At the r2SCAN level, WC-type MoP shows a critical temperature for superconductivity with Coulomb parameter μ* = 0.10 of 0.00 K and a critical temperature for superconductivity with Coulomb parameter μ* = 0.16 of 0.00 K. According to r2SCAN, AlMgNO (space group Pca2_1, No. 29) has a Mg phonon band center of 351 1/cm, an Al phonon band center of 442 1/cm, an O phonon band center of 463 1/cm and a N phonon band center of 610 1/cm. According to HSE06 + SOC, CB electrons in CuIrS4Sn (space group Imma, No. 74) has a (PF/τ)_max (600 K, abs(S) ≥ 100 μV/K) of 8.9 ×10¹⁰ W/(m K² s) and a (PF/τ)_max (900 K, abs(S) ≥ 100 μV/K) of 20 ×10¹⁰ W/(m K² s). According to r2SCAN + SOC, free holes in O4ScV (space group P2/c, No. 13) has a thermoelectric power (TEP) at 900 K with doping of 1e+18 per cubic centimetre of 787 uV/K, a thermoelectric power (TEP) at 900 K with doping of 1e+19 per cubic centimetre of 588 uV/K, a thermoelectric power (TEP) at 900 K with doping of 1e+20 per cubic centimetre of 392 uV/K and a thermoelectric power (TEP) at 900 K with doping of 1e+21 per cubic centimetre of 207 uV/K. At the r2SCAN level, Ba2O6SrTe (space group R-3, No. 148) (evaluated at temperature T = 300 K) shows a single-grain lattice thermal conductivity κl (a axis, 100 nm grain) of 0.84 W m-1 K-1, a grain-interior phonon thermal conductivity parallel to b at 100 nm grain size of 0.84 W m-1 K-1 and a lattice thermal conductivity κL of an individual 100 nm crystallite along the c axis of 0.88 W m-1 K-1. According to r2SCAN+rVV10, Sr2MgSbAs (space group Cmc21) (at 300 K) has a phonon frequency below which 50% of the heat is carried of 42 1/cm and a phonon frequency below which 90% of the heat is carried of 101 1/cm. At the r2SCAN level, Al2Cu3GaSe6 (space group C2, No. 5) (remark: signs depend on the cell's orientation) shows an e14 component of the piezoelectric stress tensor of 0.02 C/m2, an e16 component of the piezoelectric stress tensor of -0.03 C/m2, an e21 component of the piezoelectric stress tensor of -0.01 C/m2, an e22 component of the piezoelectric stress tensor of 0.00 C/m2, an e23 component of the piezoelectric stress tensor of 0.01 C/m2 and an e25 component of the piezoelectric stress tensor of 0.01 C/m2. At the HSE06 + SOC level, free holes in Ba2CaS4Sn (space group P2/m, No. 10) shows a thermoelectric power (TEP) at 900 K with doping of 1e+18 per cubic centimetre of 728 uV/K, a thermoelectric power (TEP) at 900 K with doping of 1e+19 per cubic centimetre of 530 uV/K, a thermoelectric power (TEP) at 900 K with doping of 1e+20 per cubic centimetre of 335 uV/K and a thermoelectric power (TEP) at 900 K with doping of 1e+21 per cubic centimetre of 152 uV/K. At the r2SCAN + SOC level, CB electrons in CdO2Zn (space group P-4m2, No. 115) (remark: The undoped crystal's own electrons and holes change the coefficient by 10 μV/K or more up to 10¹⁸ per cm³ at 600 K and up to 10¹⁹ at 900 K, and the second set's often at heavier doping and lower temperature too. Those values hang on the gap, and on giving electrons and holes the same relaxation time. r2SCAN usually makes a gap too narrow. HSE06 gives these bands a gap of 1.44 eV) shows a maximum PF/τ at room temperature of 1.1 ×10¹⁰ W/(m K² s), a maximum PF/τ at 600 K of 3.3 ×10¹⁰ W/(m K² s) and a maximum PF/τ at 900 K of 6.4 ×10¹⁰ W/(m K² s). According to r2SCAN+rVV10, La2GeI2 (space group P-3m1) (at 300 K) has a κL along a of 4.7 W m-1 K-1, a κph ∥ b of 4.7 W m-1 K-1 and a κL,c of 0.76 W m-1 K-1. At the r2SCAN + SOC level, CB electrons in CaGa4O8Sr (space group Imm2, No. 44) shows a thermoelectric power (TEP) at room temperature with doping of 1e+18 per cubic centimetre of -364 uV/K, a thermoelectric power (TEP) at room temperature with doping of 1e+19 per cubic centimetre of -178 uV/K and a thermoelectric power (TEP) at room temperature with doping of 1e+20 per cubic centimetre of -52 uV/K. At the HSE06 + SOC level, free holes in CuAu-ordered AlAs2Ga shows a maximum PF/τ at room temperature of 8.6 ×10¹⁰ W/(m K² s), a maximum PF/τ at 600 K of 32 ×10¹⁰ W/(m K² s) and a maximum PF/τ at 900 K of 64 ×10¹⁰ W/(m K² s). At the r2SCAN level, Ga3PdSr (space group Cmcm, No. 63) shows a mean Sr on-site force constant of 77 N/m, a mean Pd on-site force constant of 104 N/m and a mean Ga on-site force constant of 90 N/m. According to r2SCAN+rVV10 and r2SCAN, SrMo2O5(SeO3)2 (space group P-1) has a wavenumber of the most intense infrared band of 685 1/cm, an infrared intensity IIR of the strongest IR-active phonon of 3314 km/mol, a total integrated IR intensity of 14259 km/mol and a maximum polar-mode LO frequency ωLO of 991 1/cm. At the r2SCAN+rVV10 level, SnSe5 (space group C2/m) (remark: without LO-TO splitting) shows an ω_max(Γ) of 265 1/cm. According to r2SCAN + SOC, CaP (space group P-62m) (remark: The undoped crystal's own electrons and holes change the coefficient by 10 μV/K or more up to 10¹⁸ per cm³ at 600 K and up to 10¹⁹ at 900 K, and the second set's often at heavier doping and lower temperature too. Those values, of which some even have their sign reversed, hang on the gap, and on giving electrons and holes the same relaxation time. r2SCAN usually makes a gap too narrow. HSE06 gives these bands a gap of 0.97 eV) has an undoped electrical conductivity over relaxation time along the a axis at room temperature of 8.4e-06 ×10¹⁸ per Ω m s, an undoped electrical conductivity over relaxation time along the a axis at 600 K of 0.0087 ×10¹⁸ per Ω m s, an undoped electrical conductivity over relaxation time along the a axis at 900 K of 0.12 ×10¹⁸ per Ω m s, a c-axis electrical conductivity per relaxation time σ/τ of the undoped material at room temperature of 4.9e-05 ×10¹⁸ per Ω m s, a c-axis electrical conductivity per relaxation time σ/τ of the undoped material at 600 K of 0.051 ×10¹⁸ per Ω m s and a c-axis electrical conductivity per relaxation time σ/τ of the undoped material at 900 K of 0.66 ×10¹⁸ per Ω m s.